Simulation summary

A dilute Ru solute in Nb3C (space group Pmmn) was studied in r2SCAN, where its solution energy of Ru relative to its pure element equals 0.61 eV, its enthalpy of dissolution per Ru atom at saturation equals 1.78 eV and its Ru impurity relaxation volume Ω_rel equals -5.2 Å3. Within r2SCAN, In4Ta11 (space group P2/m) is found to have a net magnetic moment μ of 0.00 Bohr magnetons per atom. PtSbTe (space group P213) was studied in PBEsol, where its elastic shear modulus equals 44 GPa and its Young's modulus equals 116 GPa. Within optB86b-vdW, Cu2Ta3 (space group I4/mmm) is found to have an enthalpy of formation of 0.03 eV per atom. The (001) face of LiMnO4Ti (space group C2/c) was studied in r²SCAN+U, where its adsorption energy E_ads of NH3 on a surface metal or metalloid cation equals -0.93 eV. The (011) face of IrNiZr (space group Imma) (spin-unpolarized) was studied in r2SCAN, where its γ_surf equals 2.23 J m-2. Within HSE06 (on a learned potential's structures, which DFT didn't relax again where its forces were small, with any size correction from that potential's own relaxations, and in HSE06's lattice), pyrochlore In2Mn2O7 (remark: here with no correction for the supercell's size) is found to have a lowest barrier to long-range interstitial Cu migration with the HSE06 hybrid functional of 1.251 eV. Within r²SCAN+rVV10, BGGS (space group P1) is found to have a cell volume per atom of 23.1 Å^3/atom. Cu6Mn9O20 (space group Cm) was studied in r²SCAN+U, where its enthalpy of formation equals -1.56 eV per atom. Ag3Pd2 (space group R-3m) was studied in r2SCAN, where its net magnetic moment μ equals 0.00 Bohr magnetons per atom. The (111) face of Ca2GaPt2 (space group C2/c) was studied in LDA, where its γ_surf equals 1.18 J m-2. Within HSE06 with spin-orbit coupling where it matters, at 300 K, Al2GeMgN4 (space group I-42m) is found to have a HSE06 electron DOS mass of 0.87 m_e. Within a learned potential (on structures that it relaxed and DFT didn't), iron orthogermanate (space group Fd-3m) (ion: Cu, by: interstitial, directions: 1) is found to have a MLIP migration barrier of interstitial Cu along the lowest-energy path of 0.117 eV. CaI3In (space group Cmcm) was studied in HSE06, where its calculated Eg^dir equals 3.80 eV. Within G0W0 from r²SCAN, Cd5OS4 (space group I-4) is found to have a quasi-particle gap from single-shot GW of 1.88 eV. Cd4Hg7PdS4Te8 (space group P1) was studied in r²SCAN+rVV10, where its elastic shear modulus equals 12 GPa and its Young's modulus equals 33 GPa. Within r2SCAN, the dilute limit of As doping in FeGe5Mn2 (space group P-4n2) is found to have a solution energy of As relative to its pure element of 0.22 eV, an enthalpy of dissolution per As atom at saturation of 0.80 eV and an As impurity relaxation volume Ω_rel of 6.2 Å3. Bi2ZrO5 (space group P21/c) (no spin) was studied in r²SCANh, where its enthalpy of formation equals -2.13 eV per atom. BiGaO4 (space group Cmmm) was studied in r2SCAN, where its Debye sound velocity equals 3.45 km/s, its longitudinal sound velocity along the fastest direction equals 7.34 km/s, its speed of the slowest acoustic mode in its slowest direction equals 2.14 km/s, its characteristic acoustic impedance of the polycrystalline material equals 48.4 MRayl and its Cahill–Watson–Pohl κL,min at room temperature equals 1.13 W/m·K. The (001) face of Sc2Ti (space group I4/mmm) was studied in r2SCAN, where its workfunction equals 2.93 eV. The (110) face of diopside (calcium magnesium metasilicate) was studied in r2SCAN (remark: about 0.9 eV more on a face of like energy), where its electron affinity at the semilocal level equals 1.78 eV and its semilocal IP equals 7.74 eV. Ba16CdI48Mn7 (space group P-1) was studied in r²SCAN+U+rVV10 (remark: the magnetic order is undecided), where its largest local moment equals 4.61 μB, its saturation magnetization equals 0.02 T and its energy of the lowest non-ferromagnetic order relative to the ferromagnetic state equals -1 meV per magnetic atom. Within r²SCAN+D4, copper (space group Fm-3m) is found to have an enthalpy of formation of 0.00 eV per atom. Within r2SCAN, Ga5HfMn2 (space group I4/mmm) is found to have a cell volume per atom of 15.3 Å^3/atom.